formula  case  theory  remark  result
gas-phase ion-pair formation e⁻ + Ge(OH)(dmamp) → Ge(OH)⁻ + dmamp⁺ (rearranged) + e⁻  dmamp: 1-dimethylamino-2-methyl-2-propoxo  r²SCAN-D4//ωB97X-D3(BJ)  not checked against measurements  0 K thermochemical threshold energy 8.46 eV
attack of HCl in water that splits the Ga–O bond of the anionic gallium silicate model cluster [Ga(OH)3–OSi(OH)3]⁻  pathway with the new ligand coordinating to the metal first, 3 additional explicit waters, preformed etchant complex at 1 mol/L  LC-ωPBE-D3(BJ)/SMD//B3LYP-D4  this method missed its lab check; the vibrations don't confirm a saddle; includes the metal's uptake of water; the metal may hold too few waters; forms with a further bridge, which can be much lower, were left out  Gibbs free energy of the first transition state (Ga-Cl bond formation) relative to the separated reactants at 25 °C -15.5 kJ mol⁻¹
ferroelectric orthorhombic hafnium oxide  Vac_O-N_O associate, charge 0, spin 1/2, on the O site with 3 Hf at a mean 2.10 Å and the O site with 4 Hf at a mean 2.18 Å, about C1 symmetry, nucleus: O with 4 Hf at 2.13 to 2.29 Å, 2.13 Å from the atom with the most spin  r²SCAN on HSE06 geometries  the electron may be partly the host's own  eQV_zz/h at the ¹⁷O nucleus -1.19 MHz; site spin magnetisation (Voronoi-cell integration) 0.015 electrons
O adsorbed on clean Al(100), coverage 0.8 nm⁻²  reaction H2O(g) → O(surface) + H2(g), lateral cell area of 1.27 nm²  r²SCAN+rVV10  this method missed its lab check; a rebuilt layer, which a real surface needn't reach  mean energy of reaction for building up this coverage from zero -1.60 eV
amorphous oxide with a metal composition of In:Ga:Zn = 3:1:2  In atom (bonded to 5 O and 1 H; to 6 O without the defect; 2.00 Å from the defect) at an O vacancy holding one H (charge -1; as H on metal; the missing O was bonded to 3 In; nearest metals In at 1.5 Å, In at 2.2 Å, Ga at 2.5 Å, In at 2.7 Å and In at 3.5 Å)  r²SCAN  such values missed their lab check, which had only other elements; a learned potential made the glass; it may ionize in a larger cell; metals trap two of the electrons, and in HSE06 such forms are almost never as stable as charge +1; includes a lasting rearrangement of the glass  ¹¹⁵In quadrupolar coupling constant C_Q 143 MHz; ηQ 0.79
gas-phase reaction Si(CH3)3(OH) → Si(CH2)(CH3)2 + H2O  -  RPBE//PBE0-D3(BJ)  not checked against measurements  enthalpy of reaction at 298 K 272.0 kJ mol⁻¹
gas-phase reaction TiH4 → TiH3 + H  -  r²SCAN-D4//PBE0-D3(BJ)  not checked against measurements  bond-breaking enthalpy at 298 K 241.4 kJ mol⁻¹
amorphous indium zinc oxide with an atomic In:Zn ratio of 1:1  13 O atoms (those within 4 Å of the defect) at an O vacancy (charge +2; the missing O was bonded to 3 In; nearest metals In at 1.9 Å, In at 2.1 Å, In at 2.6 Å, Zn at 2.9 Å and Zn at 3.3 Å)  r²SCAN  not checked against measurements; a learned potential made the glass; without the cell's charged background, about 0.2 eV higher per unit of positive charge  average initial-state O 1s core-level binding energy shift relative to the same atoms in the defect-free structure 0.03 eV